- tetragonal Ti₃Ni₄Bi₄ (I4̄2m): r2SCAN bulk over shear modulus 1.99, longitudinal sound speed 4.42 km/s, transverse sound speed 2.42 km/s, mean sound speed 2.70 km/s, Debye temperature 298 K, minimum lattice thermal conductivity 0.71 W/(m K)